DFT results

compound, space group, functional, result
Y₄Cr₂NbSbO₁₄, "C2/m, no. 12", "r2SCAN+U, Reuss's bound at 300 K", Reuss bound on the bulk modulus at T = 300 K calculated with r²SCAN+U 183.7 GPa
BC₂P, "Pna2₁, no. 33", r2SCAN, magnetization M 0.00 μB/atom